Simulation summary

Within r2SCAN, Ca2CuGe4Ni3 (P-4m2) is found to have an electrons per atom (filled shells, Ge 4p) of 3.3 and a band centre from the Fermi level (filled shells, Ge 4p) of -3.22 eV.
RhPt2Au (R-3m) was studied in r2SCAN, where its electrons per atom (filled shells, Rh 4d) equals 8.1, its band centre from the Fermi level (filled shells, Rh 4d) equals -2.71 eV, its electrons per atom (filled shells, Pt 5d) equals 9.0, its band centre from the Fermi level (filled shells, Pt 5d) equals -3.28 eV, its electrons per atom (filled shells, Au 5d) equals 9.7 and its band centre from the Fermi level (filled shells, Au 5d) equals -4.34 eV.
Cr2V2W (Cmcm) was studied in r2SCAN, where its electrons per atom (filled shells, V 3d) equals 3.9, its band centre from the Fermi level (filled shells, V 3d) equals -1.56 eV, its electrons per atom (filled shells, W 5d) equals 5.0, its band centre from the Fermi level (filled shells, W 5d) equals -2.57 eV, its electrons per atom (filled shells, Cr 3d) equals 5.2 and its band centre from the Fermi level (filled shells, Cr 3d) equals -1.71 eV.
Cu8Rh (I4/mmm) was studied in r2SCAN, where its electrons per atom (filled shells, Rh 4d) equals 8.7, its band centre from the Fermi level (filled shells, Rh 4d) equals -2.15 eV, its electrons per atom (filled shells, Cu 3d) equals 9.8 and its band centre from the Fermi level (filled shells, Cu 3d) equals -2.81 eV.
Within r²SCAN+rVV10, Cl4I2TeTl2 (I4/m) is found to have an electrons per atom (filled shells, I 5p) of 5.1, a band centre from the valence band top (filled shells, I 5p) of -1.56 eV, an electrons per atom (filled shells, Cl 3p) of 5.4 and a band centre from the valence band top (filled shells, Cl 3p) of -2.43 eV.
Within r2SCAN, CoSc6Te2 (P-62m) is found to have an electrons per atom (filled shells, Sc 3d) of 2.0, a band centre from the Fermi level (filled shells, Sc 3d) of -1.48 eV, an electrons per atom (filled shells, Co 3d) of 7.9, a band centre from the Fermi level (filled shells, Co 3d) of -2.04 eV, an electrons per atom (filled shells, Te 5s) of 1.7 and a band centre from the Fermi level (filled shells, Te 5s) of -12.86 eV.
AcF6Ni (C2/m) was studied in r²SCAN+U, where its electrons per atom (filled shells, F 2p) equals 5.5 and its band centre from the valence band top (filled shells, F 2p) equals -2.87 eV.
Within r2SCAN, Pt4SbSr2Zn3 (P-4m2) is found to have an electrons per atom (filled shells, Pt 5d) of 9.3, a band centre from the Fermi level (filled shells, Pt 5d) of -3.16 eV, an electrons per atom (filled shells, Zn 3d) of 10, a band centre from the Fermi level (filled shells, Zn 3d) of -7.18 eV, an electrons per atom (filled shells, Sb 5s) of 1.7 and a band centre from the Fermi level (filled shells, Sb 5s) of -10.04 eV.
MgSn2Y2 (P4/mbm) was studied in r2SCAN, where its electrons per atom (filled shells, Y 4d) equals 2.2, its band centre from the Fermi level (filled shells, Y 4d) equals -1.89 eV, its electrons per atom (filled shells, Sn 5s) equals 1.4, its band centre from the Fermi level (filled shells, Sn 5s) equals -7.86 eV, its electrons per atom (filled shells, Sn 5p) equals 3.3 and its band centre from the Fermi level (filled shells, Sn 5p) equals -2.58 eV.
InMg5Sn2 (Immm) was studied in r2SCAN, where its electrons per atom (filled shells, In 5s) equals 1.7, its band centre from the Fermi level (filled shells, In 5s) equals -4.94 eV, its electrons per atom (filled shells, In 5p) equals 2.5, its band centre from the Fermi level (filled shells, In 5p) equals -2.85 eV, its electrons per atom (filled shells, Sn 5s) equals 1.8 and its band centre from the Fermi level (filled shells, Sn 5s) equals -7.31 eV.
Within r2SCAN, Y2CoRuSi2 (P-4m2) is found to have an electrons per atom (filled shells, Y 4d) of 2.1, a band centre from the Fermi level (filled shells, Y 4d) of -2.14 eV, an electrons per atom (filled shells, Co 3d) of 8.0, a band centre from the Fermi level (filled shells, Co 3d) of -1.71 eV, an electrons per atom (filled shells, Ru 4d) of 7.5 and a band centre from the Fermi level (filled shells, Ru 4d) of -2.85 eV.
Within r²SCAN+U, CrFe3Ni2O24P6 (R3) is found to have an electrons per atom (filled shells, Ni 3d) of 8.2, a band centre from the valence band top (filled shells, Ni 3d) of -2.83 eV, an electrons per atom (filled shells, Fe 3d) of 5.6, a band centre from the valence band top (filled shells, Fe 3d) of -5.56 eV, an electrons per atom (filled shells, Cr 3d) of 3.9 and a band centre from the valence band top (filled shells, Cr 3d) of -3.65 eV.